First-principles data

Cd2Zn3Se3Te2 [R3m], ε_biax = -0.5% in the (11-20) plane by r2SCAN → unit-cell edge length a 4.241 Å, lattice constant c 52.32 Å, density 5.556 g/cm^3, average nearest-neighbor distance ⟨d_NN⟩ 2.548 Å, smallest first-neighbour distance of tellurium 2.616 Å, longest Te–neighbour distance in the first coordination sphere 2.789 Å
ZrPtNiZn intermetallic [Imm2] by r2SCAN → unit-cell edge length a 4.424 Å, lattice parameter b 4.427 Å, lattice constant c 6.260 Å, density 11.12 g/cm^3, average nearest-neighbor distance ⟨d_NN⟩ 2.708 Å, average nearest-neighbor distance around Zr (CN = 8) 2.710 Å